Q: What does LAK on r²SCAN geometries give for Zn2SnO4 (P4122) with 12.5% of the Sn sites occupied by Sb (1.5×10²¹ cm⁻³) (periodic array of neutral dopants, at the undoped r2SCAN lattice, no spin-orbit coupling) (remark: the same calculation in HSE06 missed its lab check)?
A: The electron optical mass is 0.466 m_0 and the bare free-carrier plasmon energy is 2.14 eV.